Computed values

SiCl2 adsorbed on the amorphous SiO2 surface carrying 4.1 OH per square nanometre, adsorbed as the whole molecule, 0.69 per square nanometre | r²SCAN+rVV10 (remark: one small patch, and a learned potential made the glass; the surface is metastable, as it has a lower form; at best metastable, as a reacted form is lower in r2SCAN+rVV10) | shortest Si-O bond length between adsorbate and surface: 1.91 Å | O-H(surf)···Cl hydrogen bond length (shortest, H···Cl): 2.29 Å | largest adsorption-induced change in Si-Cl bond length: 0.132 Å
wurtzite GaN (P63mc), interstitial N, charge -1, Cs symmetry, local vibrational mode: the 4th highest of 5, in a phonon gap | r²SCAN (remark: its lab check passed, but had no case like this) | mode frequency (harmonic): 482 cm-1 | harmonic wavenumber after ¹⁴N → ¹⁵N isotopic substitution at the defect N atom: 477 cm-1
Si(100)-(2×1) with two Cl atoms per dimer, one at each end, C atom (in C2H4; bonded to 2 H and C, and to Si of the surface; one of 2 alike) of reacted C2H4 (inserted into a surface Si-Si bond), 0.85 nm⁻² coverage | r²SCAN+rVV10 (remark: other products may be lower) | smallest bond length d(C–H): 1.09 Å | largest bond length d(C–H): 1.10 Å | bond length d(C-C): 1.51 Å | C–Si bond length to the surface: 1.87 Å | vertical offset Δz from the highest non-H atom of the pre-adsorption surface: -0.3 Å
elementary step CH2C* → CH2* + C* on HfN(100) with mixed Hf/N termination | harmonic transition-state theory on RPBE//rev-vdW-DF2 (remark: the program warned about an electronic state; the barrier may be too low, as DFT didn't follow the whole path) | log10(kf/s⁻¹) at 200 °C: -4.4 | log10(kf/s⁻¹) at 300 °C: -1.4 | log10(kf/s⁻¹) at 400 °C: 0.8 | log10 of the site-normalized backward rate constant in s⁻¹ at unit coverages, 300 °C: 4.6
Pt2In3 (P-3m1), r2SCAN structure | HSE06 + Boltzmann transport with a constant relaxation time (remark: the same calculation in r2SCAN missed its lab check on Hall coefficients for a constant mean free path) | ordinary Hall coefficient for B ∥ a and ωcτ ≪ 1 at 295 K (RH < 0 for electrons): 4.61 ×10⁻¹⁰ m³/C | low-field ordinary Hall coeff. (295 K, B ∥ c, n-type negative): 5.27 ×10⁻¹⁰ m³/C | orientation-averaged normal Hall coefficient at 295 K (low field, negative for n-type conduction): 4.83 ×10⁻¹⁰ m³/C
slab model of the monoclinic HfO2 (111) surface (P21/c, free-standing, 5 cation layers), NH3 adsorbed on both faces, 1 per 49 Å² on each | one-shot HSE06 on r²SCAN+rVV10 orbitals and geometries (remark: not checked against measurements; sensitive to the arrangement of H) | change in ionization potential relative to the bare film (from the bulk VBM, averaged over both surfaces): -1.23 eV
ring-C6 adsorbed on Ni/Si-terminated NiSi(111), ring-C6: a ring of bare carbon atoms | rev-vdW-DF2 (remark: the surface itself rearranges) | minimum adsorbate–surface C–Si distance: 1.83 Å | minimum adsorbate–surface C–Ni distance: 1.99 Å | longest C-C bond length in the adsorbate: 1.46 Å
wurtzite-type BeO with magnesium substituted on 16.7% of the cation sites, cell and ions relaxed to zero stress, single Be40Mg8O48 SQS cell | HSE (remark: not checked against measurements) | unit-cell parameter a: 2.790 Å | unit-cell edge c: 4.460 Å